r2SCAN+DMFT at 600 K with a fixed double counting, paramagnetic predicts that C14 Laves phase NbFe2 in P63/mmc (double counting: fixed, bands: r2scan, kelvin: 600) has an E_g (DMFT, paramagnetic) of 0.0 eV, a largest dynamically screened local magnetic moment along a single axis in the paramagnetic phase (DMFT) of 0.65 μB and a largest equal-time local moment along one axis in DMFT of 1.94 μB.
r2SCAN+rVV10 predicts that Be8C3MgN2 in P-3m1 has a bulk modulus of 202 GPa.
r²SCAN predicts that Au2Hf2O5 in C2/m has an atomic volume of 14.9 A^3/atom.
r²SCAN gives a (10-12)-oriented N5Nb4V surface in P6_3/mmc a work function Φ of 4.34 eV.
r2SCAN+rVV10 gives CoGeMoSe6 in Pnma a calculated band-gap energy of 0.00 eV.
r²SCAN gives Si2V in I4/mmm a net spin moment of 0.00 μB per atom.
r2SCAN+rVV10 gives PtIn2Se5 in C2/m a mass per unit volume of 6.81 g/cm^3, an energy relative to competing phases of 39 meV atom⁻¹ and a cohesive energy of 3.66 eV per atom.
r²SCAN gives BaNiTe3 in Cmcm a net spin moment of 0.00 μB per atom.
r2SCAN+rVV10 gives a (210)-oriented AsHgNa surface in Pnma a work function Φ of 4.36 eV.
r2SCANh predicts that AsFe2O3ScSr in I4mm has an atomic volume of 14.6 A^3/atom.
r2SCAN+rVV10 predicts that Au2ISb in P4/nmm (NM calculation) has a calculated band-gap energy of 0.00 eV.
r²SCAN predicts that Be2O7Sb2 in P-1 has a G of 104 GPa and a Young's modulus (Y) of 259 GPa.
r²SCAN gives O2Pd in Pbcn a mass per unit volume of 7.33 g/cm^3 and a cohesive energy of 3.69 eV per atom. Experimentally, O2Pd (rutile, P42/mnm) has a density of 7.44 g/cm³ (powder, pycnometric).
HSE predicts that AgS2Tl in I-4m2 has a calculated band-gap energy of 0.12 eV. Experimentally, AgS2Tl (phase not stated) has a band gap of 1.1 eV.
rev-vdW-DF2 predicts that Mo5S12 in P622 has a calculated band-gap energy of 0.00 eV.
r²SCAN gives a (0001)-oriented S19Sc12Sr surface in P6_3/mmc (remark: may be polar) a surface formation energy of 0.61 J/m2.
r2SCAN+U gives Mg2O3V in P-3m1 a mass per unit volume of 4.28 g/cm^3 and an energy relative to competing phases of -1 meV atom⁻¹.
r²SCAN gives BLaNi in Pbca an atomic volume of 17.1 A^3/atom.
r²SCAN gives B4In3 in C2/m an atomic volume of 15.8 A^3/atom.
r2SCAN+rVV10 gives PdGa2S4 in Pnnm (no spin) a formation energy from the elements of -0.69 eV per atom.
r2SCAN+rVV10 gives O4PtSn in P2/m (NM calculation) an atomic volume of 11.4 A^3/atom.
HSE predicts that BeMg3O4 in Cm has a net spin moment of 0.00 μB per atom.
GW (G0W0 from r2SCAN) gives Al2BeN4Si in Pmn2_1 a calculated band-gap energy of 7.26 eV.
r2SCAN+rVV10 gives CuPt4Sb3 in P4/mmm a mass per unit volume of 11.59 g/cm^3, an energy relative to competing phases of 220 meV atom⁻¹, a cohesive energy of 4.77 eV per atom and a Fermi-level density of states of 0.74 per eV per atom.